Calculated properties

Crystal	Case	Functional	Remark	Result
SiO₂(101) surface (α-cristobalite) bearing 4.9 OH/nm² as single silanols	reaction O-SiCl3* + H → O-SiCl2* + HCl (ligand's removal by a hydrogen atom; following O-H* + SiCl4 → O-SiCl3* + HCl; the grafted Si is bonded to one O of the surface), cell cross-section 1.63 nm² parallel to the surface	rev-vdW-DF2//r²SCAN+rVV10	not checked against measurements	precursor-state adsorption energy before reaction (negative = bound) -0.08 eV; energy of reaction between isolated reactants and isolated products 0.06 eV; energy change from separated reactants to products still adsorbed on the surface -0.23 eV; energy cost of desorbing the gaseous product from the surface 0.29 eV
(2×1) Si(001) at zero adsorbate coverage	reaction NH3(g) → NH2* + H* (dissociative adsorption) at facing atoms of two dimer rows (bare Si and bare Si), calculated in a cell of 2.36 square nanometers	HSE06-D3(BJ)//r²SCAN+rVV10	not checked against measurements	energy of adsorption of the unreacted species (exothermic taken as negative) -1.66 eV